Calculated properties

Crystal; Symmetry; System; Method; Remark; Result
AlCdRh4Sc2; P4/mmm; -; DFT-r2SCAN; -; "elastic stiffness c33 255.7 GPa; elastic stiffness c44 82.83 GPa; Poisson's ratio (Hill) 0.301; aggregate compressional wave velocity VP 5.592 km s⁻¹; polycrystalline transverse sound velocity 2.985 km s⁻¹; Debye characteristic temperature from elastic data 397.9 K"
PbLi8; I4/mmm; -; PET-OMat-S (machine-learned potential); -; formation enthalpy -0.14 eV/atom
Bi3Ba7O2; I4/mmm; -; SevenNet-l3i5 (machine-learned potential); -; "Hill shear modulus 8.91 GPa; VRH Young's modulus 23.70 GPa; elastic stiffness c11 33.11 GPa; elastic stiffness c12 19.84 GPa; elastic stiffness c13 17.43 GPa; elastic stiffness c33 33.89 GPa"
BaMgYTaO6; F-43m; on the lattice of BaMgLaTaO6; DFT-HSE06; -; calculated electronic band gap 4.48 eV
Ni3CrTe4; R3m; ↑↑ spin arrangement; DFT-r2SCAN; doubtful; atomic volume 22.6 Å3/atom
Al5W2Ta; P4/mmm; -; DFT-HSE06; -; calculated electronic band gap 0.00 eV
Ni2CoHf3Si3; P3m1; -; DFT-PBEsol; -; formation enthalpy -0.36 eV/atom
In3Co2Ni6Pd; P3m1; -; DFT-PBEsol; -; atomic volume 12.9 Å3/atom